DFT results

- amorphous SiO2 with 4.1 OH per nm², band of the antisymmetric C-H stretch of CH3 bonded to N (the higher in wavenumber of 2 such; 2 modes per cell) at the reacting site before the step O-H* + (O)2Hf(C5H5)(NMe2)* → (O)3Hf(C5H5)* + HNMe2 (earlier: HfCp(NMe2)3 binds at O-H and loses NMe2 as HNMe2, then the grafted group loses NMe2 as HNMe2 to another O-H), 1.5 nm² cell: PBEsol (remark: not checked against measurements; one small patch, and a learned potential made the glass; rough, from few k-points) per-cell infrared absorption intensity summed over x and y in the surface plane 46 km/mol